Simulation summary

Compound; Symmetry; System; Functional; Result
Ba3SiO5; I4/mcm, tetragonal; V_{Ba}^{0}, 8h site at (0.18, 0.68, 0), Ba-rich conditions; DFT-r2SCAN; ΔE_f without atomic relaxation 8.42 eV
C12H9Ag3As2N2O12; P-1, triclinic; -; r2SCAN+rVV10; "monolayer thickness t (top to bottom atomic plane) 15.59 Å; bulk layer spacing d 16.79 Å; distance of closest approach between atoms of different layers 2.26 Å"
C15 NbCr2; Fd-3m; (100) surface, ending in 2 Cr over Nb; DFT-r2SCAN; work function 4.0 eV
BaSi4O9; P321, trigonal; As_{Si}, Wyckoff 1a (0, 0, 0), at the chemical potential limit that most favors the defect; r2SCAN with HSE06 band edges; formation energy (E_F = E_g/2) 0.93 eV
wurtzite ZnO; P63mc; F on O's site next to Sn on Zn's site; DFT-r2SCAN; binding energy E_b (positive means attraction) for (F_{O}–Sn_{Zn})^{3+} from F_{O}^{1+} + Sn_{Zn}^{2+} -1.17 eV
Sc2(SeO3)3; P63/m, hexagonal; N_{O}, site multiplicity 6, Wyckoff letter h, frac. coords 0.13 0.51 0.25; DFT-HSE06; "transition level ε(0/1+) measured from the VBM 0.78 eV; donor ionization energy (0/1+) 4.93 eV; acceptor ionization energy (1−/0) 2.55 eV; transition level ε(1−/0) measured down from the CBM 3.16 eV"
Cu2CdSnSe2S2(0 1 0) slab; Fmm2, orthorhombic; top layer CdSnSe2, then S; DFT-r2SCAN; work function 5.3 eV
PdGeS3; C2/m, monoclinic; N_{S}, Wyckoff position 4i (0.13, 0, 0.97); DFT-HSE06; "acceptor ionization energy (1−/0) 0.94 eV; transition level ε(1−/0) measured down from the CBM 1.28 eV"